Simulation summary

ScSbS2F2 (Pmn2_1, no. 31); SevenNet-l3i5+D3(BJ) (machine-learned potential); volume: 20 Å³ per atom
CoGa2Ta (F222, no. 22); PBEsol (remark: doubtful: it relaxed to a cell whose proportions differ from the given one's by over 8%); volume: 14 Å³ per atom
Pb3CaF8 (Pm-3m, no. 221); rSCAN (remark: doubtful: it includes the strain energy of another functional's geometry); energy of mixing from CaF2 and PbF2 in the Fm-3m structure: 13.20 meV/atom
HfBaSb2O8 (P-3m1, no. 164); PBEsol+D3(BJ) (remark: without LO-TO splitting); highest zone-center phonon frequency: 923 cm⁻¹
Cs2Rb2KNa3S4 (Fmm2); MACE-MPA-0+D3(BJ) (machine-learned potential); shear modulus (Hill average): 5.14 GPa; Young's modulus (Hill average): 14.27 GPa; highest zone-centre vibration of the computed cell: 218.9 cm⁻¹; energy of mixing from CsRbNa2S2 and CsRbK2S2 in the P4mm structure: 10.34 meV/atom; Poisson's ratio (Hill average): 0.387; longitudinal speed of sound in a polycrystal: 2.985 km/s
SbInF6 (R-3, no. 148); SCAN+rVV10; formation energy: -2.6 eV per atom
Hg2BeMgTe4 (I-42m, no. 121); r2SCANh; volume: 31 Å³ per atom
ordered Mg0.25Cd0.75Te (Pmm2, no. 25); HSE06; theoretical band gap: 1.9 eV
ordered ZrS0.25Te1.75 (P3m1, no. 156); rVV10; bulk modulus: 34 GPa
In4AlAsSb4 (R3m); HISS; volume: 32 Å³ per atom
Zn2SnSiP4 (I-4); PBEsol+D3(BJ); volume: 20 Å³ per atom
ordered CdPbAs0.5PSb0.5 (C2, no. 5); HSE06; theoretical band gap: 0.0 eV
CsKNaLuF6 (I-4); SG4; mean electron effective mass: 0.50 electron masses
Cd3Zn3Se2Te4 (P3m1, no. 156); PET-MAD-S 1.6 (machine-learned potential) (remark: without LO-TO splitting); highest zone-center phonon frequency: 219 cm⁻¹
Pt2MnHf (I4/mmm, no. 139); SevenNet-l3i5 (machine-learned potential); bulk modulus: 145 GPa
SnZr2Zn (I4/mmm, no. 139), in the unit cell of MgZr2Sn; r²SCAN; resistivity at 300 K: 25 μΩ cm